TiWS₃Se (P3m1), at 6 GPa by rev-vdW-DF2 => change in volume -9.120 %
Hf₂P (P6̄2m), +3% biaxial strain in the (0001) plane by DFT (LDA) => density of states within about 0.2 eV of the Fermi level 0.905 states/eV per atom
In2S3 (R-3m), -0.75% biaxial strain in the (0001) plane by PBE+D3(BJ) => lowest optical phonon at the zone centre (negative if imaginary) -75.61 cm⁻¹
Ni₄Fe₃Mn₃ (P4/mmm), +3.6% uniaxial strain along [110] by MEAM (force field) => energy relative to the unstrained cell 3.800 meV/atom, uniaxial stress, positive in tension 3.021 GPa
ordered Sn₀.₅Si₀.₅O₂ (P2₁/c), +2% uniaxial strain along [100] by DFT (LDA) => mean electron effective mass 0.30 electron masses
ordered Sn₀.₂Si₀.₈ (R3m), +2.4% biaxial strain in the (0001) plane, other dimensions held by DFT-PBE (remark: doubtful: the gap is so narrow that the bands may be crossed or inverted) => theoretical smallest direct gap 0.138 eV
B₃N₂As (P6̄m2) by rev-vdW-DF2 => volume 11 Å³ per atom
CrPdO₂ (C2/m), -3% uniaxial strain along [010] by DFT (LDA) => volume 10 Å³ per atom
BiIn₂SbSe₃Te₃, isolated sheet by DFT-PBEsol (remark: doubtful) => electron affinity 5.1 eV
ferrous chloride (FeCl₂) (R3̄m), +1.5% biaxial strain in the (0001) plane, other dimensions held by LDA (VWN) => density of states within about 0.2 eV of the Fermi level 0.914 states/eV per atom, mean Fermi velocity 1.236 10⁵ m/s, spin polarisation near the Fermi level -100 %, largest spin moment on one atom 3.500 μB [expt.: unstrained FeCl2 (hexagonal, R-3m): ordered moment = 4.4 μB (for Fe, neutron diffraction)]
KRbO (P4/nmm) by DFT (LDA) => volume 21 Å³ per atom
Sn₃Sr₂BaO₉ (P4/mmm), +1.5% biaxial strain in the (001) plane by DFT-PBE (remark: doubtful) => hole mass (harmonic mean over directions) 1.099 m_e